[r2SCAN meta-GGA] Cs3CoS3 (P63/m): total magnetic moment per atom = 0.00 μB per atom
[r2SCAN meta-GGA] Mn2PaP2 (I4/mmm): total magnetic moment per atom = 0.00 μB per atom
[HSEsol] Al2Se3 (Cc): total magnetic moment per atom = 0.00 μB per atom
[r2SCAN+rVV10] WMoCl6 (C2/c): total magnetic moment per atom = 0.00 μB per atom
[r2SCAN+U] V2Fe3SbO12 (Cc): total magnetic moment per atom = 0.00 μB per atom
[r2SCAN+rVV10] ScTlP2S7 (C2): total magnetic moment per atom = 0.00 μB per atom
[DFT (PBE)] ordered Ta0.5Nb0.5Bi (P21/m): total magnetic moment per atom = 0.00 μB per atom
[DFT (PBEsol)] Pd7Rb2As4 (R-3m): total magnetic moment per atom = 0.00 μB per atom
[r2SCAN meta-GGA] PdCaCs2F6 (I4/mmm): total magnetic moment per atom = 0.00 μB per atom
[r2SCAN+rVV10] Ba2MgHgO4 (P4/mmm): total magnetic moment per atom = 0.00 μB per atom
[HSE06 hybrid DFT] GaMg3LiO5 (C2/m): total magnetic moment per atom = 0.00 μB per atom
[DFT (PBE)] L10 PdFe: total magnetic moment per atom = 1.65 μB per atom [expt.: PdFe (disordered fcc, Fm-3m): saturation moment per atom 1.5 μB (298 K, atomically disordered)]
[r2SCAN meta-GGA] ordered In0.5Ga0.5Te (R3m): total magnetic moment per atom = 0.00 μB per atom
[r2SCANh] CoLaO3 (R-3c): total magnetic moment per atom = 0.00 μB per atom [expt.: CoLaO3 (phase not stated): saturation moment per atom 0.14 μB (epitaxial film under tensile strain)]
[DFT (PBE)] Ni2Ca5B4N6 (C2): total magnetic moment per atom = 0.00 μB per atom
[r2SCAN meta-GGA] SnZr4B2Te (P-6m2): total magnetic moment per atom = 0.00 μB per atom